Computed values

r²SCAN run on disilicon dinitride oxide [Cmc2_1], substitutional Re on the Si site finished: nearest-neighbour Re–N distance, charge state -3 = 1.67 angstrom, Re off-site displacement, q = -3 = 1.00 angstrom, nearest-neighbour Re–N distance, charge state -4 = 1.79 angstrom, Re off-site displacement, q = -4 = 0.56 angstrom